Computed values

| formula | space group | theory | result |
|---|---|---|---|
| PaTmCa2O6 | R3 | r²SCAN | electron DOS effective mass 36 m_0; effective DOS N_c (T = 300 K) 5.3e+21 cm⁻³; gap to the next-higher conduction band 0.54 eV; m_h* 2.1 m_0; DOS effective mass m*_DOS (holes) 4.9 m_0; N_v at 300 K 2.8e+20 cm⁻³ |
| AgSrTeF | P4/nmm | r²SCAN | electron DOS effective mass 0.27 m_0; effective DOS N_c (T = 300 K) 3.5e+18 cm⁻³; gap to the next-higher conduction band 1.18 eV; m_h* 0.69 m_0; DOS effective mass m*_DOS (holes) 3.7 m_0; N_v at 300 K 1.8e+20 cm⁻³ |
| Cu3TaTeSe2S | Cm | r²SCAN | electron DOS effective mass 2.3 m_0; effective DOS N_c (T = 300 K) 8.8e+19 cm⁻³; gap to the next-higher conduction band 0.42 eV; m_h* 0.72 m_0; DOS effective mass m*_DOS (holes) 0.81 m_0; N_v at 300 K 1.8e+19 cm⁻³ |
| TaF5 | C2/m | r2SCAN+rVV10 | electron DOS effective mass 5.6 m_0; effective DOS N_c (T = 300 K) 3.3e+20 cm⁻³; gap to the next-higher conduction band 0.32 eV; m_h* 26 m_0; DOS effective mass m*_DOS (holes) 30 m_0; N_v at 300 K 4.1e+21 cm⁻³ |
| C5H14AsF3O2P2 | P-1 | r2SCAN+rVV10 | electron DOS effective mass 4.5 m_0; effective DOS N_c (T = 300 K) 2.4e+20 cm⁻³; gap to the next-higher conduction band 0.03 eV; m_h* 4.1 m_0; DOS effective mass m*_DOS (holes) 7.3 m_0; N_v at 300 K 4.9e+20 cm⁻³ |
| C10H18CaO5 | P-1 | r2SCAN+rVV10 | electron DOS effective mass 7.5 m_0; effective DOS N_c (T = 300 K) 5.2e+20 cm⁻³; gap to the next-higher conduction band 0.02 eV; m_h* 46 m_0; DOS effective mass m*_DOS (holes) 20 m_0; N_v at 300 K 2.3e+21 cm⁻³ |
| Hf2Pt2InBi | I-42d | r²SCAN | electron DOS effective mass 1.1 m_0; effective DOS N_c (T = 300 K) 3.1e+19 cm⁻³; gap to the next-higher conduction band 0.00 eV; m_h* 0.69 m_0; DOS effective mass m*_DOS (holes) 2.2 m_0; N_v at 300 K 8e+19 cm⁻³ |
| C12H9I2N3Pb | Cc | r2SCAN+rVV10 | electron DOS effective mass 7.5 m_0; effective DOS N_c (T = 300 K) 5.2e+20 cm⁻³; gap to the next-higher conduction band 0.00 eV; m_h* 2.8 m_0; DOS effective mass m*_DOS (holes) 2.4 m_0; N_v at 300 K 9.3e+19 cm⁻³ |
| Cs2RuO4 | Pnma | r²SCAN | electron DOS effective mass 16 m_0; effective DOS N_c (T = 300 K) 1.6e+21 cm⁻³; energy offset of the next same-spin conduction band 0.00 eV; DOS effective mass m*_DOS (holes) 23 m_0; N_v at 300 K 2.8e+21 cm⁻³; energy offset ΔE to the next same-spin valence band 0.00 eV |
| C30H30N8O6 | P-1 | r2SCAN+rVV10 | electron DOS effective mass 6.6 m_0; effective DOS N_c (T = 300 K) 4.2e+20 cm⁻³; gap to the next-higher conduction band 0.14 eV; m_h* 37 m_0; DOS effective mass m*_DOS (holes) 12 m_0; N_v at 300 K 1.1e+21 cm⁻³ |
| VZnFrP6O18 | P1 | r2SCAN+U | electron DOS effective mass 10 m_0; effective DOS N_c (T = 300 K) 8.5e+20 cm⁻³; energy offset of the next same-spin conduction band 1.87 eV; energy offset to the CBM of the other spin channel 1.24 eV; m_h* 22 m_0; DOS effective mass m*_DOS (holes) 9.4 m_0 |
| C13H11N3O3 | Pc | r2SCAN+rVV10 | electron DOS effective mass 2.4 m_0; effective DOS N_c (T = 300 K) 9.4e+19 cm⁻³; gap to the next-higher conduction band 0.01 eV; m_h* 9.7 m_0; DOS effective mass m*_DOS (holes) 9.3 m_0; N_v at 300 K 7.1e+20 cm⁻³ |
| BaSrMgTeO6 | F-43m | r²SCAN | electron DOS effective mass 0.39 m_0; effective DOS N_c (T = 300 K) 6e+18 cm⁻³; gap to the next-higher conduction band 2.73 eV; m_h* 2.0 m_0; DOS effective mass m*_DOS (holes) 6.2 m_0; N_v at 300 K 3.9e+20 cm⁻³ |
| ordered Ba0.75Ca0.25F2 | I4/mmm | r²SCAN | electron DOS effective mass 0.93 m_0; effective DOS N_c (T = 300 K) 2.3e+19 cm⁻³; gap to the next-higher conduction band 0.39 eV; m_h* 4.6 m_0; DOS effective mass m*_DOS (holes) 11 m_0; N_v at 300 K 9.2e+20 cm⁻³ |
| ZnLi6I8 | Fm-3m | r2SCAN+rVV10 | electron DOS effective mass 0.39 m_0; effective DOS N_c (T = 300 K) 6e+18 cm⁻³; gap to the next-higher conduction band 2.42 eV; m_h* 1.1 m_0; DOS effective mass m*_DOS (holes) 7.3 m_0; N_v at 300 K 5e+20 cm⁻³ |
| La2CN3I | Cmmm | r²SCAN | electron DOS effective mass 0.85 m_0; effective DOS N_c (T = 300 K) 2e+19 cm⁻³; gap to the next-higher conduction band 0.86 eV; m_h* 1.6 m_0; DOS effective mass m*_DOS (holes) 1.9 m_0; N_v at 300 K 6.4e+19 cm⁻³ |